compound	space group	system	theory	remark	result
(110)-oriented Nb5Te4 surface	I4/m	top layer Te, then Nb	r²SCAN	-	out-of-plane displacement of outer tellurium atoms (positive away from the slab centre) 0.01 angstrom
(331)-oriented BiAlO4 surface	Cmmm	top layer O, then BiAlO2, from the bulk band edges	r²SCAN	-	E_vac − E_VBM 7.4 eV
ordered Ge0.1875Si0.8125	P1	germanium-site carbon, at (0, 0, 0) on Wyckoff site 1a, growth optimized to form this defect	r²SCAN with HSE06 band edges	-	formation energy at the VBM for charge state 0 2.16 eV
YCr4C4	I4/m	(001) surface, ending in YCr4C4 over YCr4C4	r²SCAN	-	E_surf 2.3 J m-2
Al2CS	I-42d	F on S's site, in the growth that favours it most	r²SCAN with HSE06 band edges	-	formation energy with the Fermi level at midgap 0.96 eV
(0001)-oriented Sc6NbO12 surface	R-3	top layer 3 O, then 3 O and 3 Sc	r²SCAN	-	out-of-plane displacement of outer oxygen atoms (positive away from the slab centre) -0.11 angstrom
Nd3Pt7Sb4	C2/m	(001) surface, ending in Pt over NdPt	r²SCAN	-	vacuum work function 3.5 eV
monoclinic HfO2	P21/c	S on O's site next to Zr on Hf's site	HSE	-	Eb (Fermi level in the middle of the gap, energy released on pairing) 0.04 eV; Eb (Fermi level at the conduction band minimum, energy released on pairing) 0.21 eV; Eb (neutral defects, energy released on pairing) 0.04 eV
rock-salt SrO	-	strontium-site barium	r²SCAN with HSE06 band edges	-	E_ZPL (electron capture, initial charge +1) 4.24 eV; reorganisation energy λ for electron capture by a centre of charge +1 0.65 eV; average phonon energy for electron capture in charge state +1 39 meV; lower bound on the Huang–Rhys factor S for electron capture in charge state +1 16.6; classical energy barrier to non-radiative electron capture by the defect in charge state +1 4.96 eV; emission peak energy for radiative electron capture in charge state +1 3.59 eV
CuC5N2H5I	P-1	-	HSE	-	theoretical 1L band gap 1.29 eV
(10-1)-oriented CuAs2 surface	P21/c	top layer Cu, then As, from the bulk band edges	r²SCAN	-	E_vac − E_VBM 4.9 eV
orthorhombic Y2TiO5	Pnma	oxygen vacancy defect, 4c lattice site at (0.27, 0.25, 0.38) in reduced coordinates	HSE	further charges may be stable	transition level ε(+1/+2) measured from the VBM 3.71 eV; transition level ε(+1/+2) measured down from the CBM 1.48 eV; transition level ε(0/+1) measured from the VBM 3.90 eV; transition level ε(0/+1) measured down from the CBM 1.29 eV
MgSn2F6	P21/c	(001) surface, ending in Sn over F	r²SCAN	-	E_surf 0.3 J m-2
delta-AuSn	P63/mmc	Ru as a dilute alloying solute	r²SCAN	it replaces Au	ΔH_sol at saturation 0.21 eV; ΔV -11.3 Å³ per solute atom
FeB-type TiSi	Pnma	dilute S solute	r²SCAN	it replaces Si	ΔH_sol at saturation 1.93 eV; ΔV -1.4 Å³ per solute atom
rutile SnO2	-	vacancy-mediated tin self-diffusion, net charge -4	HSE	In 72 sites r2SCAN's value is 2.70 eV, so it may not be converged with the cell's size; r2SCAN's value in the smaller cell, where this and the later corrections are taken, differs from the larger cell's by 0.26 eV; not checked against measurements	activation energy for one nearest-neighbor hop (3.20 Å) 2.44 eV
Zr0.743Ce0.257O2	Fm-3m	chemically disordered alloy	r²SCAN	-	average Zr–O bond length 2.25 angstrom; average Ce–O bond length 2.34 angstrom
tungstenite (WS2)	P63/mmc	tungsten-site molybdenum complexed with sulfur-site chlorine	HSE	-	Eb (Fermi level at the valence band maximum, energy released on pairing) 0.06 eV; Eb (Fermi level in the middle of the gap, energy released on pairing) 0.06 eV; Eb (Fermi level at the conduction band minimum, energy released on pairing) 0.35 eV; Eb (neutral defects, energy released on pairing) 0.35 eV
AgScP2S6	P-31c	scandium vacancy defect	r²SCAN+rVV10 with HSE06 band edges	further charges may be stable	transition level ε(−3/−2) measured from the VBM 2.09 eV; transition level ε(−3/−2) measured down from the CBM 0.87 eV
MgNi3C	Pm-3m	neutral nickel vacancy defect, nickel-rich environment	r²SCAN	-	E_f (unrelaxed) 1.25 eV
α-quartz SiO2	-	sodium at an interstitial site complexed with oxygen-site nitrogen	HSE	-	Eb (Fermi level at the valence band maximum, energy released on pairing) -1.13 eV; Eb (Fermi level in the middle of the gap, energy released on pairing) 1.38 eV; Eb (neutral defects, energy released on pairing) 5.03 eV
Sr2Mg3Cu2	C2/m	(001) surface, ending in half a plane of Mg over Cu	r²SCAN	-	vacuum work function 3.0 eV
SrZr4(PO4)6	R-3	strontium-site lithium	r²SCAN with HSE06 band edges	further charges may be stable	E_ZPL (electron capture, initial charge 0) 5.03 eV; reorganisation energy λ for electron capture by a centre of charge 0 1.62 eV; average phonon energy for electron capture in charge state 0 79 meV; lower bound on the Huang–Rhys factor S for electron capture in charge state 0 20.4; classical energy barrier to non-radiative electron capture by the defect in charge state 0 1.80 eV; emission peak energy for radiative electron capture in charge state 0 3.41 eV
8H-SiC	P63mc	silicon-site cobalt, Wyckoff position 2b at (1/3, 2/3, 0.12), growth conditions that minimize the defect formation energy	r²SCAN with HSE06 band edges	-	formation energy at the VBM for charge state +1 2.42 eV; formation energy at the VBM for charge state 0 3.77 eV; formation energy at the VBM for charge state -1 5.56 eV; formation energy at the VBM for charge state -2 7.83 eV
BaHI3O9	P21/c	interstitial barium	r²SCAN with HSE06 band edges	further charges may be stable	transition level ε(0/+2) measured from the VBM 2.66 eV; transition level ε(0/+2) measured down from the CBM 2.08 eV
AgPtGaO4	Imma	(101) surface, ending in Ga over Ag, from the bulk band edges	HSE	-	E_vac − E_VBM 5.9 eV
CdAlBiTe	R3m	neutral bismuth vacancy defect, bismuth-rich environment	r²SCAN+rVV10	ends as Cd on Bi's site beside a vacancy of Cd	E_f (unrelaxed) 3.58 eV; total magnetic moment change ΔM 1 μ_B
Ta3S2	Aem2	-	r²SCAN	-	shortest Ta–S bond length 2.44 angstrom; first-neighbor distance r(Ta–Ta) 2.82 angstrom
(101)-oriented CsTa(PO4)2 surface	C2/m	top layer O, then O and 2 O, from the bulk band edges	HSE	-	conduction band minimum below the vacuum level 3.7 eV
(112)-oriented Hf3SiO8 surface	I-42m	top layer O, then O and 2 O, from the bulk band edges	r²SCAN	-	conduction band minimum below the vacuum level 2.3 eV
MgP2	P43212	-	r²SCAN with HSE06 band edges	-	p-type Fermi-level pinning energy relative to the valence band maximum 0.05 eV; n-type Fermi-level limit below the conduction band edge -0.24 eV
Sc2TeSe2	Immm	hydrogen at an interstitial site, under the most favorable growth conditions for the defect	r²SCAN+rVV10 with HSE06 band edges	-	formation energy with the Fermi level at midgap 1.33 eV